DFT results

At the BEEF-vdW level, RbBe4As3 (P4/mmm) shows a cell volume per atom of 18 A^3/atom.

At the PET-OMat-S (machine-learned potential) level, CuTe5 (Cmmm) (remark: without LO-TO splitting) shows an ω_max(Γ) of 176 cm^-1.

According to DFT (PBEsol), Fe6GaAl (P4/mmm, #123) has a magnetization M of 1.7 μB/atom.

At the DFT (PBEsol) level, NaInCr2O8 (C2/m) (on the lattice of NaGaCr2O8) shows a theoretical lowest direct bandgap of 2.359 eV.

According to DFT (r2SCAN), WRu2Ni3Al4 (P4mm) has a density of electronic states g(E) within roughly 0.2 eV on either side of the Fermi level of 0.586 states/eV per atom.

According to AM05, LiBa2AgP2 (P-6m2, #187) has a VRH shear modulus G of 33.35 GPa, a Hill Young's modulus EH of 81.50 GPa, an elastic tensor component C11 of 104.5 GPa, an elastic tensor component C12 of 27.13 GPa and an elastic tensor component C13 of 27.34 GPa.

At the hybrid DFT (HSE06) level, BaPtS3 (P63/mmc, #194) (remark: doubtful: it includes the strain energy of another functional's geometry) shows a heat of formation of -1.1 eV atom⁻¹.

According to HISS, Hf2FeCu3Al2 (P3m1, #156) has a density of electronic states g(E) within roughly 0.2 eV on either side of the Fermi level of 0.631 states/eV per atom.

According to hybrid DFT (HSE06), EuCuSF (P4/nmm, #129) (-1% uniaxial strain along [001]) has a magnetization M of 1.8 μB/atom.

According to DFT (PBEsol), TaVP2O10 (P4mm, #99) has a median photon energy of the optical transitions of 6.001 eV.

According to DFT (LDA), Ni2FeCo (I-4m2) has a heat of formation of 0.0 eV atom⁻¹.

At the hybrid DFT (HSE06) level, BaZnC2O6 (R-3m) shows an electron effective mass of 0.64 m₀.

According to DFT (PBEsol), Sc5Co4Ga (P4/mmm, #123) (+1.6% uniaxial strain along [100]) has a density of electronic states g(E) within roughly 0.2 eV on either side of the Fermi level of 0.520 states/eV per atom, a spin polarization ratio near the Fermi energy of 11.76 %, a maximum site-projected spin moment of 0.378 μB, a strain energy of 1.438 meV/atom and a uniaxial stress σ (positive in tension) of 2.056 GPa.

According to SCAN, YbFCl (P4/nmm) (remark: doubtful) has a hole effective mass mh* harmonically averaged over directions of 1.250 m₀.

According to MACE-MPA-0 (machine-learned potential), LuFeGe2 (Cmcm, #63) (-4.5% biaxial strain in the (001) plane) has a strain energy of 9.354 meV/atom and an average in-plane stress (σxx + σyy)/2 (tensile > 0) of -2.457 GPa.

According to r2SCAN+rVV10, wurtzite MgTe (P63mc) has an electron effective mass of 0.19 m₀.

At the rev-vdW-DF2 level, MgGeO2 (Cm, #8) (remark: doubtful: it relaxed to a cell whose proportions differ from the given one's by over 8%) shows an electron effective mass of 0.62 m₀.

According to r2SCAN+D3(BJ), Zr2SnSSe5 (P3m1, #156) has an electron effective mass of 0.46 m₀.

According to DFT (PBEsol), ScTaO4 (P21, #4) (+3% shear strain between [100] and [010]) (remark: doubtful) has a hole effective mass mh* harmonically averaged over directions of 3.402 m₀.

According to BLYP, Tl2MnSnTe4 (I-42m, #121) (-2% biaxial strain in the (001) plane) has a maximum site-projected spin moment of 4.482 μB.

At the PET-MAD-S 1.6 (machine-learned potential) level, Sc2PdZn (Fm-3m) shows a compression modulus of 89 GPa.

At the hybrid DFT (HSE06) level, Zr2CoSb (P21/m, #11) shows a cell volume per atom of 20 A^3/atom.

At the PET-OMat-S (machine-learned potential) level, SnSi2 (Pmna, #53) shows a cell volume per atom of 25 A^3/atom.

According to DFT (PBEsol), Al4N3P (Cm, #8) (remark: without LO-TO splitting) has an ω_max(Γ) of 642 cm^-1.